{"formula": "Bi2Ge3O9", "sg": "P63/m", "case": "Ir substituting for Bi, 1 in 4", "xc": "r2SCAN meta-GGA", "substitution energy [eV]": 4.74}